Calculated properties

monoclinic HfO2 (P21/c, No. 14), point defect Ag_i, M_tot = 0 μ_B at q = +3, M_tot = 1 μ_B at q = +2 | HSE06 hybrid DFT (remark: the host also self-traps holes; such energies were too low in their lab check) | vertical photoionization energy for hole emission from charge state +3 2.29 eV
β-Ga2O3 (C2/m, No. 12), point defect N_i, N↑ − N↓ equivalent to 1 μB at q = +2 and 2 μB at q = +1, higher-lying local minimum at q = +2 | r2SCAN meta-GGA (remark: the host also self-traps holes; such energies were too low in their lab check) | vertical photoionization energy for hole emission from charge state +2 2.10 eV